Simulation summary

RPBE predicts that MnPd₂(013) [Pnma] has a RPBE adsorption energy of O of 0.16 eV, a RPBE adsorption energy of CO of -1.45 eV and a RPBE adsorption energy difference ΔE_O − ΔE_CO of 1.62 eV. r2SCAN gives Y₇CdGa₁₆ [P6/mmm] a volume per atom of 20.8 Å³/atom. r2SCAN+rVV10 gives AsSe₂ [C2] an E_f of -0.09 eV/atom. LDA gives La₂SbTe [R3̄m] a net spin moment of 0.00 μ_B/atom. PBEsol predicts that Hf₂Sb(110) [I4/mmm] has a work function φ of 3.93 eV. HSE06 gives Ca₃Si₂Te₆ [P3̄1c] a theoretical electronic band gap of 2.42 eV. PBEsol gives Li₆WO₆ [R3̄] a modulus of rigidity of 45 GPa and a Young modulus of 112 GPa. r2SCAN+rVV10 predicts that ordered InSb₀.₂₅As₀.₂₅P₀.₅ [I4̄2m] has a modulus of rigidity of 29 GPa and a Young modulus of 75 GPa. r2SCAN predicts that RbSc2Ti3N6 [P63/mmc] has an E_f of -1.72 eV/atom. HSE06 gives CsAgI₂ [Pcca] a theoretical electronic band gap of 3.05 eV. r2SCAN (on a learned potential's structures, which DFT didn't relax again where its forces were small, with any size correction from that potential's own relaxations) gives LaTa₃O₉ [Pnma] an O vacancy migration barrier along the lowest-energy path of 0.49 eV. r2SCAN predicts that FeCoB₈ [Fdd2] has a volumetric mass density of 4.67 g/cc, a cohesive energy of 5.95 eV/atom and a density of states at the Fermi level of 0.149 per eV per atom. r2SCAN+rVV10 predicts that BaHgS₂(410) [Pa3̄] has a γ_surf of 0.56 J/m2. r2SCAN+rVV10 gives Li₆TlLa₃Te₈ [P3̄m1] a volumetric mass density of 5.07 g/cc, a formation energy with respect to competing phases of 67 meV atom⁻¹ and a cohesive energy of 3.82 eV/atom. r2SCAN gives LiCu₆O₈ [Pc] a volumetric mass density of 5.40 g/cc, a formation energy with respect to competing phases of 38 meV atom⁻¹ and a cohesive energy of 4.00 eV/atom. r2SCAN gives Rh [P-62m] an E_f of 0.08 eV/atom.